Calculated properties

## short-circuited NiSi2(111)/Al0.67Sc0.33N(0001)/NiSi2(111) capacitor with a wurtzite film and Si-terminated electrodes, 8 cation planes thick, ordered alloy with zigzag chains of the rarer cation, fluorite-type NiSi2 strained to fit the film, abrupt single-domain model
PBEsol on r²SCAN+rVV10 geometries results
remark: the same calculation in r2SCAN+rVV10 missed its lab check; includes any change in the interface's bonding
ΔΦB for electrons (P away from electrode − P toward electrode): -0.09 eV

## a shorted capacitor of wurtzite AlN (0001) between WSi2(110) electrodes, 8 cation planes thick, tetragonal WSi2 strained to fit the film, abrupt single-domain model
PBEsol on r²SCAN+rVV10 geometries results
remark: the same calculation in r2SCAN+rVV10 missed its lab check; an electrode reconstructed; includes any change in the interface's bonding
ΔΦB for electrons (P away from electrode − P toward electrode): -0.31 eV

## Ru/o-Hf0.5Zr0.5O2/Ru stack in short circuit ((111)-oriented Pca2_1 film, (0001)-oriented metal), 6 cation planes thick, ordered alloy, at +2% biaxial strain, hcp Ru strained to fit the film, abrupt single-domain model, polarization counted from cubic fluorite
PBEsol on r²SCAN+rVV10 geometries results
remark: the same calculation in r2SCAN+rVV10 missed its lab check; includes any change in the interface's bonding
ΔΦB for electrons (P away from electrode − P toward electrode): -0.17 eV

## w-Al0.67Sc0.33N(0001) capacitor (Al(111) electrodes, shorted, V = 0), 8 cation planes thick, ordered alloy with zigzag chains of the rarer cation, fcc Al strained to fit the film, abrupt single-domain model, with 1/3 F added for each outermost cation at its top interface, at the top electrode
LDA on r²SCAN+rVV10 geometries results
remark: the same calculation in r2SCAN+rVV10 missed its lab check; an electrode reconstructed; includes any change in the interface's bonding
ΔΦB for electrons (P away from electrode − P toward electrode): 0.90 eV

## w-GaN(0001) capacitor (Pd(111) electrodes, shorted, V = 0), single-domain film of 8 cation layers, abrupt interfaces, fcc-Pd coherently strained to the film
spin-polarized r²SCAN+rVV10 on geometries relaxed without spin results
remark: the same calculation in r2SCAN+rVV10 missed its lab check; includes any change in the interface's bonding
ΔΦB for electrons (P away from electrode − P toward electrode): 0.22 eV

## (001)-oriented SrNbO3/P4mm-PbZr0.5Ti0.5O3/SrNbO3 heterostructure with NbO2-terminated electrodes under short-circuit boundary conditions, 17 cation planes thick, ending in PbO, ordered alloy, cubic perovskite SrNbO3 strained to fit the film, abrupt single-domain model
PBEsol with a finer k-mesh on r²SCAN+rVV10 geometries results
remark: the same calculation in r2SCAN+rVV10 missed its lab check; sensitive to spin; carriers spilled into the film in r2SCAN+rVV10, so barriers and fields reflect a pinned band edge, not the interface; includes any change in the interface's bonding
ΔΦB for electrons (P away from electrode − P toward electrode): 0.49 eV

## WN/o-HfO2/WN stack in short circuit ((001)-oriented Pca2_1 film, W-terminated (0001) electrodes), 8 cation layers thick, NiAs-type WN strained to match the film, abrupt interfaces, single domain, polarization referenced to cubic fluorite
TASK on r²SCAN+rVV10 geometries results
remark: the same calculation in r2SCAN+rVV10 missed its lab check; the electrode is strained by up to 6.7%; includes any change in the interface's bonding
ΔΦB for electrons (P away from electrode − P toward electrode): -0.47 eV

## shorted MFM stack of CoAl(110)/o-ZrO2(001) (Pca21)/CoAl(110), 8 cation layers thick, CsCl-type CoAl strained to match the film, abrupt interfaces, single domain, polarization referenced to cubic fluorite
LDA on r²SCAN+rVV10 geometries results
remark: the same calculation in r2SCAN+rVV10 missed its lab check; the electrode is strained by up to 6.5%; sensitive to spin; includes any change in the interface's bonding
ΔΦB for electrons (P away from electrode − P toward electrode): -0.71 eV

## short-circuited TiN(111)/AlN(0001)/TiN(111) capacitor with a wurtzite film and Ti-terminated electrodes, sharp-interface monodomain model, 10 cation planes, TiN (NaCl prototype, Fm-3m) strained to the film's in-plane cell
LDA on r²SCAN+rVV10 geometries results
remark: the same calculation in r2SCAN+rVV10 missed its lab check; sensitive to spin; includes any change in the interface's bonding
ΔΦB for electrons (P away from electrode − P toward electrode): -0.29 eV

## a shorted capacitor of tetragonal (P4mm) BaTiO3 (001) between Pt(001) electrodes, 17 cation planes thick, ending in BaO, at -3% biaxial strain, fcc Pt strained to fit the film, single domain
r²SCAN+rVV10 results
remark: this method missed its lab check; an interface reacted; includes any change in the interface's bonding
ΔΦB for electrons (P away from electrode − P toward electrode): -0.30 eV
change in electron Schottky barrier height on polarization reversal, scaled to a thick film (P away from minus toward the electrode): -0.29 eV
effective screening length of the metal–ferroelectric interface: -0.024 Å

## a shorted capacitor of polar (Pca21) Hf0.5Zr0.5O2 (001) between Ti-ended TiN(111) electrodes, 8 cation planes thick, ordered alloy, rock-salt TiN strained to fit the film, abrupt single-domain model, polarization counted from cubic fluorite, with 1/2 F added for each outermost cation at its top interface, at the bottom electrode
PBEsol with a finer k-mesh on r²SCAN+rVV10 geometries results
remark: the same calculation in r2SCAN+rVV10 missed its lab check; sensitive to spin; includes any change in the interface's bonding
ΔΦB for electrons (P away from electrode − P toward electrode): 0.30 eV

## wurtzite AlN(0001) capacitor with Ru(0001) electrodes under short-circuit boundary conditions, 10 cation planes thick, hcp Ru strained to fit the film, abrupt single-domain model
TASK on r²SCAN+rVV10 geometries results
remark: the same calculation in r2SCAN+rVV10 missed its lab check; sensitive to the k-mesh; includes any change in the interface's bonding
ΔΦB for electrons (P away from electrode − P toward electrode): -0.15 eV

## a shorted capacitor of polar (Pca21) HfO2 (001) between V-ended VN(111) electrodes, 8 cation planes thick, rock-salt VN strained to fit the film, abrupt single-domain model, polarization counted from cubic fluorite
LDA on r²SCAN+rVV10 geometries results
remark: the same calculation in r2SCAN+rVV10 missed its lab check; includes any change in the interface's bonding
ΔΦB for electrons (P away from electrode − P toward electrode): -0.31 eV

## MoN/o-Hf0.5Zr0.5O2/MoN stack in short circuit ((001)-oriented Pca2_1 film, Mo-terminated (0001) electrodes), ferroelectric: ordered alloy, 8 cation layers, single domain, electrodes: NiAs-type MoN strained to the ferroelectric, interfaces: abrupt, polarization reference: cubic fluorite
TASK on r²SCAN+rVV10 geometries results
remark: the same calculation in r2SCAN+rVV10 missed its lab check; the electrode is strained by up to 8.1%; includes any change in the interface's bonding
ΔΦB for electrons (P away from electrode − P toward electrode): -0.81 eV

## W/o-Hf0.5Zr0.5O2/W stack in short circuit ((001)-oriented Pca2_1 film, (110)-oriented metal), 8 cation planes thick, ordered alloy, bcc W strained to fit the film, abrupt single-domain model, polarization counted from cubic fluorite, with 1/2 O removed for each outermost cation at its top interface, at the bottom electrode
spin-polarized r²SCAN+rVV10 on geometries relaxed without spin results
remark: the same calculation in r2SCAN+rVV10 missed its lab check; includes any change in the interface's bonding
ΔΦB for electrons (P away from electrode − P toward electrode): -0.40 eV

## W/o-ZrO2/W stack in short circuit ((001)-oriented Pca2_1 film, (110)-oriented metal), 6-cation-plane slab, tungsten in the bcc structure strained in plane to fit the ferroelectric, abrupt interfaces, no domain walls, polarization taken relative to the cubic CaF2-type phase
PBEsol with a finer k-mesh on r²SCAN+rVV10 geometries results
remark: the same calculation in r2SCAN+rVV10 missed its lab check; the film is so thin that its interfaces distort its middle; includes any change in the interface's bonding
ΔΦB for electrons (P away from electrode − P toward electrode): -0.16 eV

## short-circuited TiN(111)/Al0.67Sc0.33N(0001)/TiN(111) capacitor with a wurtzite film and Ti-terminated electrodes, 8 cation planes thick, ordered alloy with zigzag chains of the rarer cation, rock-salt TiN strained to fit the film, abrupt single-domain model, with 1 N added for each outermost cation at its top interface, at the top electrode
LDA on r²SCAN+rVV10 geometries results
remark: the same calculation in r2SCAN+rVV10 missed its lab check; the electrode is strained by up to 5.6%; an electrode reconstructed; includes any change in the interface's bonding
ΔΦB for electrons (P away from electrode − P toward electrode): 0.07 eV

## V(001)/P4mm-PbTiO3(001)/V(001) junction in short circuit, tFE = 17 cation layers, PbO-terminated, BCC V strained to the ferroelectric's lattice, sharp interfaces, single domain
RPBE on r²SCAN+rVV10 geometries results
remark: the same calculation in r2SCAN+rVV10 missed its lab check; the electrode is strained by up to 7.9%; carriers spilled into the film in r2SCAN+rVV10, so barriers and fields reflect a pinned band edge, not the interface; includes any change in the interface's bonding
ΔΦB for electrons (P away from electrode − P toward electrode): -0.04 eV

## a shorted capacitor of polar (Pca21) ZrO2 (001) between Zr(0001) electrodes, 8 cation planes thick, hcp Zr strained to fit the film, abrupt single-domain model, polarization counted from cubic fluorite
r²SCAN+rVV10 results
remark: this method missed its lab check; the electrode is strained by up to 6.2%; an electrode reconstructed; includes any change in the interface's bonding
ΔΦB for electrons (P away from electrode − P toward electrode): -0.18 eV
change in electron Schottky barrier height on polarization reversal, scaled to a thick film (P away from minus toward the electrode): -0.18 eV
effective screening length of the metal–ferroelectric interface: -0.014 Å

## Pt(001)/P4mm-PbTiO3(001)/Pt(001) junction in short circuit, 17 cation-containing layers, PbO facing the electrodes, film at -3% equibiaxial strain, face-centred cubic Pt strained into registry with it, atomically abrupt, monodomain
r²SCAN+rVV10 results
remark: this method missed its lab check; includes any change in the interface's bonding
ΔΦB for electrons (P away from electrode − P toward electrode): 0.79 eV
change in electron Schottky barrier height on polarization reversal, scaled to a thick film (P away from minus toward the electrode): 0.83 eV
effective screening length of the metal–ferroelectric interface: 0.031 Å

## w-AlN(0001) capacitor (W(111) electrodes, shorted, V = 0), single-domain film of 8 cation layers, sharp interfaces, bcc W electrodes strained to the film lattice
PBEsol on r²SCAN+rVV10 geometries results
remark: the same calculation in r2SCAN+rVV10 missed its lab check; includes any change in the interface's bonding
ΔΦB for electrons (P away from electrode − P toward electrode): 0.19 eV

## w-AlN(0001) capacitor (Pt(111) electrodes, shorted, V = 0), single-domain film of 16 cation layers, abrupt interfaces, fcc-Pt coherently strained to the film
r²SCAN+rVV10 results
remark: this method missed its lab check; an electrode reconstructed; includes any change in the interface's bonding
ΔΦB for electrons (P away from electrode − P toward electrode): 0.00 eV
change in electron Schottky barrier height on polarization reversal, scaled to a thick film (P away from minus toward the electrode): 0.00 eV
effective screening length of the metal–ferroelectric interface: 0.000 Å

## Ir/o-ZrO2/Ir stack in short circuit ((001)-oriented Pca2_1 film, (111)-oriented metal), tFE = 8 cation layers, Ir (fcc) strained to the FE, abrupt interfaces, single domain, P referenced to Fm-3m fluorite
PBEsol with a finer k-mesh on r²SCAN+rVV10 geometries results
remark: the same calculation in r2SCAN+rVV10 missed its lab check; the electrode is strained by up to 6.2%; includes any change in the interface's bonding
ΔΦB for electrons (P away from electrode − P toward electrode): 0.27 eV

## wurtzite Al0.67Sc0.33N(0001) capacitor with Ru(0001) electrodes under short-circuit boundary conditions, t = 8 cation layers, cation-ordered alloy (minority species in zigzag chains), Ru (hcp) lattice-matched to the film by straining the metal, abrupt monodomain model
TASK on r²SCAN+rVV10 geometries results
remark: the same calculation in r2SCAN+rVV10 missed its lab check; includes any change in the interface's bonding
ΔΦB for electrons (P away from electrode − P toward electrode): -0.30 eV

## short-circuited ZrN(111)/GaN(0001)/ZrN(111) capacitor with a wurtzite film and N-terminated electrodes, sharp-interface monodomain model, 8 cation planes, ZrN (NaCl prototype, Fm-3m) strained to the film's in-plane cell
r²SCAN+rVV10 results
remark: this method missed its lab check; carriers spilled into the film in r2SCAN+rVV10, so barriers and fields reflect a pinned band edge, not the interface; includes any change in the interface's bonding
ΔΦB for electrons (P away from electrode − P toward electrode): -1.16 eV
change in electron Schottky barrier height on polarization reversal, scaled to a thick film (P away from minus toward the electrode): -1.11 eV
effective screening length of the metal–ferroelectric interface: -0.037 Å

## short-circuited TiB2/wz-GaN/TiB2 heterostructure (Ti-terminated electrodes, all layers (0001)-oriented), 8 cation layers thick, AlB2-type TiB2 strained to match the film, abrupt interfaces, single domain
LDA on r²SCAN+rVV10 geometries results
remark: the same calculation in r2SCAN+rVV10 missed its lab check; the electrode is strained by up to 5.2%; carriers spilled into the film in r2SCAN+rVV10, so barriers and fields reflect a pinned band edge, not the interface; includes any change in the interface's bonding
ΔΦB for electrons (P away from electrode − P toward electrode): -0.83 eV

## a shorted capacitor of tetragonal (P4mm) BaTiO3 (001) between Rh(001) electrodes, 17 cation planes thick, ending in TiO2, fcc Rh strained to fit the film, abrupt single-domain model
RPBE on r²SCAN+rVV10 geometries results
remark: the same calculation in r2SCAN+rVV10 missed its lab check; carriers spilled into the film in r2SCAN+rVV10, so barriers and fields reflect a pinned band edge, not the interface; includes any change in the interface's bonding
ΔΦB for electrons (P away from electrode − P toward electrode): 0.56 eV

## short-circuited capacitor of tetragonal P4mm BaTiO3(001) with Co-terminated CoAl(001) electrodes, 16 cation planes thick, ending in TiO2 below and BaO above, CsCl-type CoAl strained to fit the film, abrupt single-domain model, at the bottom electrode
RPBE on r²SCAN+rVV10 geometries results
remark: the same calculation in r2SCAN+rVV10 missed its lab check; carriers spilled into the film in r2SCAN+rVV10, so barriers and fields reflect a pinned band edge, not the interface; sensitive to spin; includes any change in the interface's bonding
ΔΦB for electrons (P away from electrode − P toward electrode): 0.56 eV

## a shorted capacitor of wurtzite Al0.75Sc0.25N (0001) between Hf(0001) electrodes, 8 cation planes thick, ordered alloy with zigzag chains of the rarer cation, hcp Hf strained to fit the film, single domain
PBEsol with a finer k-mesh on r²SCAN+rVV10 geometries results
remark: the same calculation in r2SCAN+rVV10 missed its lab check; an interface reacted; includes any change in the interface's bonding
ΔΦB for electrons (P away from electrode − P toward electrode): -0.72 eV

## w-AlN(0001) capacitor (Al(110) electrodes, shorted, V = 0), single-domain film of 8 cation layers, abrupt interfaces, fcc-Al coherently strained to the film
RPBE on r²SCAN+rVV10 geometries results
remark: the same calculation in r2SCAN+rVV10 missed its lab check; includes any change in the interface's bonding
ΔΦB for electrons (P away from electrode − P toward electrode): -0.05 eV

## (001)-oriented SrRuO3/P4mm-BaTiO3/SrRuO3 heterostructure with SrO-terminated electrodes under short-circuit boundary conditions, 17 cation planes thick, ending in TiO2, cubic perovskite SrRuO3 strained to fit the film, abrupt single-domain model, with Zr in place of all the outermost cations at its top interface, at the bottom electrode
RPBE on r²SCAN+rVV10 geometries results
remark: the same calculation in r2SCAN+rVV10 missed its lab check; a band edge is near the Fermi level in r2SCAN+rVV10, so carriers may spill into the film; includes any change in the interface's bonding
ΔΦB for electrons (P away from electrode − P toward electrode): 0.86 eV

## MFM capacitor at 0 V (ferroelectric: Pca21 Hf0.5Zr0.5O2 (001), both electrodes: Ir (001)), film thickness 8 cation planes, chemically ordered alloy, face-centered cubic iridium strained in-plane to match the film, atomically sharp interfaces, single-domain state, P measured from cubic fluorite
PBEsol on r²SCAN+rVV10 geometries results
remark: the same calculation in r2SCAN+rVV10 missed its lab check; the electrode is strained by up to 7.4%; an electrode reconstructed; includes any change in the interface's bonding
ΔΦB for electrons (P away from electrode − P toward electrode): -0.43 eV